{"compound": "FeZr₆Cl₁₅", "space_group": "Im-3m", "method": "r²SCAN+rVV10 shifted to the HSE06 gap", "refractive index at long wavelengths": 2.36, "electronic permittivity": 5.58, "refractive index at 589 nm": 2.65, "onset of direct absorption at 1 per μm [eV]": 1.97, "calculated onset above band gap [eV]": 1.41, "onset of direct absorption at 10 per μm [eV]": 2.45}
{"compound": "Y₃NiIr", "space_group": "C2/m", "method": "r²SCAN", "permittivity at 633 nm (ε1)": -0.23, "permittivity at 633 nm (ε2)": 18}
{"compound": "Cs₄VS₄", "space_group": "P4₂/nmc", "method": "r²SCAN+rVV10", "magnetisation [T]": 0.036}
{"compound": "MnH₂I₄", "space_group": "P-1", "method": "r²SCAN+U+rVV10", "hole mass (along a) [m_e]": 0.38}